compound & symmetry & case & functional & vacuum work function [eV] \\
\hline
Sc2SnN & - & (11-20)-oriented film, thickness: approx. 10 Å, indexing: ordered cell, substitution: Lu for outermost Sc & WC & 2.56 \\
NbW & Fd-3m, #227 & (111) face, slab thickness = 18.5 Å & HISS & 3.60 \\
CeC2 & - & (110)-oriented film, approximately 10 Å thick & hybrid DFT (HSE06) & 2.25 \\
BaMoFeP2 & I-4m2, #119 & (100) face, slab thickness = 3.9 Å & DFT-PBEsol & 4.13 \\
Sc2Ni3Zn & P6_3/mmc, #194 & (10-10) face, slab thickness = 4.3 Å & DFT-PBEsol & 3.57 \\
La3Ag2Zn & P4/mmm, #123 & (110) face, slab thickness = 7.9 Å & vdW-DF2 & 3.45 \\
HfTiCu & I4mm, #107 & (110) face, slab thickness = 4.3 Å & DFT (r2SCAN) & 4.03 \\
PdCuSn2 & P-3m1 & (11-20) surface, 8.2 Å film & DFT (r2SCAN) & 4.49 \\